Calculated properties

In4SiS4 (Cc, No. 9) was studied in HSE06, where its calculated lowest direct bandgap equals 1.30 eV and its calculated energy gap including spin-orbit interaction equals 1.18 eV.

scandium(III) bromide (ScBr3) (R-3, No. 148) was studied in HSE06, where its calculated lowest direct bandgap equals 4.38 eV, its calculated energy gap including spin-orbit interaction equals 4.00 eV and its calculated spin-orbit-corrected direct band-gap energy equals 4.30 eV. As measured, it has an optical gap of 3.5 eV (p to d band edge, approximate, optical absorption).

Within r2SCAN+rVV10, NaIn5I6 (C2/m) is found to have a calculated lowest direct bandgap of 1.66 eV and a calculated energy gap including spin-orbit interaction of 1.52 eV.

Within HSE06, C10H12MnN6O2Se2 (P21/c, No. 14) is found to have a calculated lowest direct bandgap of 3.33 eV.

Within r2SCAN+rVV10, Tl2SmDyS4 (P2/m, No. 10) (remark: 4f levels left out) is found to have a calculated lowest direct bandgap of 1.85 eV, a calculated energy gap including spin-orbit interaction of 1.64 eV and a calculated spin-orbit-corrected direct band-gap energy of 1.83 eV.

CsKPbF6 (P312, No. 149) was studied in HSE06, where its calculated lowest direct bandgap equals 5.87 eV, its calculated energy gap including spin-orbit interaction equals 5.82 eV and its calculated spin-orbit-corrected direct band-gap energy equals 5.84 eV.

Within HSE06, Ba2CdWO6 (C2/m) is found to have a calculated lowest direct bandgap of 4.78 eV, a calculated energy gap including spin-orbit interaction of 4.50 eV and a calculated spin-orbit-corrected direct band-gap energy of 4.67 eV.

Within HSE06, Ba3CaRu2O9 (P63/mmc, No. 194) is found to have a calculated lowest direct bandgap of 2.74 eV.

Cs3Ti2Br9 (Cmc21, No. 36) was studied in HSE06, where its calculated lowest direct bandgap equals 2.31 eV.

Within HSE06, K2CaHgBr6 (R3, No. 146) is found to have a calculated lowest direct bandgap of 3.45 eV, a calculated energy gap including spin-orbit interaction of 3.19 eV and a calculated spin-orbit-corrected direct band-gap energy of 3.39 eV.

YbBe2H6 (P-1, No. 2) was studied in HSE06, where its calculated lowest direct bandgap equals 1.88 eV, its calculated energy gap including spin-orbit interaction equals 1.31 eV and its calculated spin-orbit-corrected direct band-gap energy equals 1.34 eV.

MgFeAlO4 (P4122) was studied in HSE06, where its calculated lowest direct bandgap equals 4.30 eV.